First-principles data

Q: What does r2SCAN+rVV10 give for the (110) surface plane of sodium tin selenide (Na$_2$SnSe$_3$) in Cc?
A: The γ$_{surf}$ is 0.3 J/m².

Q: What does RPBE give for a (110)-oriented intermetallic Hf$_2$MoIn surface in Fm$\bar{3}$m (slab: large)?
A: The RPBE adsorption energy of H is -0.96 eV.

Q: What does r2SCAN+U give for Li2VSiO5 in P4/nmm?
A: The OH adsorption free energy is 0.06 eV, the overpotential for water oxidation to O₂ is 1.04 V and the reaction Gibbs energy ΔG of the OH-to-O step is 1.04 eV.

Task: estimate the r2SCAN meta-GGA result for the (110) surface of LuAu2 in I4/mmm.
Answer: work function 4.1 eV

Q: What does r2SCAN+rVV10 give for ThWGe2 in Pnma?
A: The volume is 20 A^3/atom.

Task: estimate the r2SCAN with the RPA's correction result for a neutral missing Ga atom in ordered Ga$_{0.5}$Al$_{0.5}$N in P3m1.
Answer: RPA-corrected E$_f$(V_Ga) 8.15 eV

Task: estimate the RPBE result for a (111)-oriented intermetallic FeRh$_7$ surface in Fm$\bar{3}$m.
Answer: RPBE adsorption energy of H -0.51 eV, RPBE adsorption energy of S -2.229 eV and DFT-RPBE ΔΔE_ads(H − S) 1.72 eV

Q: What does r2SCAN meta-GGA give for GeMo$_4$S$_8$ in F$\bar{4}$3m?
A: The ε$_{elec}$ from r2SCAN is 11.34.

Q: What does the study of a defect (r2SCAN, against HSE06's band edges) give for Te incorporated on the Zr sublattice in trizirconium tetranitride in Pnma?
A: The E$_{form}$ (mid-gap Fermi level, growth conditions favoring the defect) is 4.07 eV.

Task: estimate the r2SCAN+rVV10 result for calcium lead selenide (Ca$_3$PbSe$_4$) in Pmmm.
Answer: magnetic moment per atom 0.0 μB/atom

Q: What does r2SCAN meta-GGA give for Mg2Cd3Se5 in I-4m2?
A: The ε$_{elec}$ from r2SCAN is 5.41.

Task: estimate the r2SCAN+U result for calcium iron oxide (Ca$_2$FeO$_4$) in Cmce.
Answer: volume 12 A^3/atom

Q: What does HSE06+D3 give for α-dineodymium trisulfide (remark: 4f moments left out)?
A: The magnetic moment per atom is 0.0 μB/atom.

Q: What does r2SCAN+rVV10 give for GePtSe in Pca2$_1$?
A: The K$_0$ is 140 GPa.

Q: What does r2SCAN meta-GGA give for uranium iridium germanide (UIrGe$_2$) in Immm?
A: The computed energy band gap is 0.0 eV.

Task: estimate the r2SCAN meta-GGA result for GeSc$_4$Te$_4$ in C2/m.
Answer: formation enthalpy -1.3 eV/atom